With PBE, we obtain for orthorhombic O9Pb3Ti2Zr [Cmm2, orthorhombic] an orientationally averaged effective hole mass (harmonic average) of 0.592 m0, a polycrystalline shear modulus in the Voigt-Reuss-Hill approximation of 32.13 GPa, an aggregate Young's modulus Y (VRH) of 81.56 GPa, a Poisson's ratio (Voigt–Reuss–Hill average) of 0.269 and a vL (polycrystal) of 3.716 km s⁻¹.
Calculations on monoclinic HfS4Zr [P2/m, monoclinic] (biaxially strained by -2% in the (100) plane) with PBE+D3(BJ) yield an orientationally averaged effective hole mass (harmonic average) of 0.392 m0, an energy relative to the unstrained structure of 9.261 meV/atom and a mean biaxial stress (tension positive) of -3.533 GPa.
With PBEsol, we obtain for zircon (ZrSiO4) (biaxially strained by -1.5% in the (001) plane) an orientationally averaged effective hole mass (harmonic average) of 2.056 m0, an energy relative to the unstrained structure of 6.418 meV/atom and a mean biaxial stress (tension positive) of -6.079 GPa.
With WC, we obtain for monoclinic AlGa4P5 [Cm, monoclinic] an orientationally averaged effective hole mass (harmonic average) of 0.223 m0.
With optB88-vdW, we obtain for Sc2AsPO8 [I-4m2] (+2% uniaxial strain along [100]) an orientationally averaged effective hole mass (harmonic average) of 2.946 m0.
Calculations on trigonal As2Ga3P [P3m1, trigonal] with optB88-vdW yield an orientationally averaged effective hole mass (harmonic average) of 0.139 m0.
Calculations on monoclinic Mo2O12TeW [Cm, monoclinic] (under biaxial strain of -1.5% in the (001) plane, other dimensions fixed) with PBEsol (remark: doubtful) yield an orientationally averaged effective hole mass (harmonic average) of 1.540 m0 and an energy relative to the unstrained structure of 9.676 meV/atom.
With PBEsol, we obtain for orthorhombic Cd3F8Zn [Cmmm, orthorhombic] (remark: doubtful) an orientationally averaged effective hole mass (harmonic average) of 2.391 m0.
Calculations on MoSeS [P-3m1] (-0.8% biaxial strain in the (0001) plane) with rev-vdW-DF2 yield an orientationally averaged effective hole mass (harmonic average) of 0.892 m0, an energy relative to the unstrained structure of 2.054 meV/atom and a mean biaxial stress (tension positive) of -1.998 GPa.
Calculations on Ga2SeS [P-6m2] with rev-vdW-DF2 yield an orientationally averaged effective hole mass (harmonic average) of 0.273 m0.
Calculations on monoclinic Ge5N8Si [Pm, monoclinic] (biaxially strained by +0.8% in the (001) plane) with PBE (remark: doubtful) yield an orientationally averaged effective hole mass (harmonic average) of 1.684 m0.
With LDA, we obtain for trigonal Ag4ClI3 [P3m1, trigonal] an orientationally averaged effective hole mass (harmonic average) of 0.540 m0.
With r2SCAN, we obtain for tetragonal Ba2O6TiZr [P4/mmm, tetragonal] (biaxially strained by -2% in the (110) plane) (remark: doubtful) an orientationally averaged effective hole mass (harmonic average) of 1.344 m0.
Calculations on monoclinic CdS6Sn5 [Pm, monoclinic] (biaxially strained by +1.5% in the (010) plane) with rVV10 yield an orientationally averaged effective hole mass (harmonic average) of 0.467 m0, an energy relative to the unstrained structure of 1.909 meV/atom and a mean biaxial stress (tension positive) of 0.777 GPa.
With r2SCAN+rVV10, we obtain for monoclinic Ba2O9SrTi3 [Pm, monoclinic] (biaxially strained by +2.4% in the (001) plane) (remark: doubtful) an orientationally averaged effective hole mass (harmonic average) of 1.246 m0.
Calculations on BaSrTi2O6 [Fm-3m] (-1.5% uniaxial strain along [111]) with PBE yield an orientationally averaged effective hole mass (harmonic average) of 1.123 m0.
With GLLB-SC, we obtain for rhombohedral zinc silicon nitride [R-3m, rhombohedral] (+3.6% [0001]/[11-20] shear strain) an orientationally averaged effective hole mass (harmonic average) of 0.661 m0.
Calculations on WMoO6 [P4/n] with PBEsol (remark: doubtful) yield an orientationally averaged effective hole mass (harmonic average) of 1.450 m0.
Calculations on tetragonal O4Sn3Zn [P4mm, tetragonal] with vdW-DF-cx yield an orientationally averaged effective hole mass (harmonic average) of 0.960 m0.
With LDA, we obtain for half-Heusler FeSbTa (biaxially strained by +0.5% in the (001) plane) an orientationally averaged effective hole mass (harmonic average) of 0.950 m0.
Calculations on tetragonal Ca3Cl2Ga2O5 [I4/mmm, tetragonal] with PBE+D3 yield an orientationally averaged effective hole mass (harmonic average) of 1.413 m0.
With PBE, we obtain for tetragonal O8Ti3Zr [P-4m2, tetragonal] (biaxially strained by -3.6% in the (110) plane) (remark: doubtful) an orientationally averaged effective hole mass (harmonic average) of 1.790 m0.
Calculations on tetragonal GeO4Si [I-4, tetragonal] (-3% axial strain along [100] at fixed cross-section) with PBEsol (remark: doubtful) yield an orientationally averaged effective hole mass (harmonic average) of 6.264 m0.
Calculations on tetragonal O6Sr2TiZr [P4/mmm, tetragonal] (pressurized to 10 GPa) with PBE (remark: doubtful) yield an orientationally averaged effective hole mass (harmonic average) of 1.272 m0.